[TASK] V_O with added S near the a-Al2O3/a-InGaZnO4 interface, depth in a-InGaZnO4 = 2.4 Å, relative to interface 1 (remark: one site in one model; shallow levels aren't counted; includes a wider rearrangement of the stack): q(E_F = E_VBM), a-InGaZnO4 = 4 e, thermodynamically stable charge state for E_F at the a-InGaZnO4 CBM = 0.00 e
[TASK] O vacancy near the amorphous SiO2/amorphous InGaZnO4 interface (model 2), distance to interface 1 = 4.2 Å, in a-InGaZnO4, Ga coordination number 3 (remark: one site in one model; shallow levels aren't counted; includes a wider rearrangement of the stack; a lower structure may be missing): q(E_F = E_VBM), a-InGaZnO4 = 2 e, thermodynamically stable charge state for E_F at the a-InGaZnO4 CBM = 0.00 e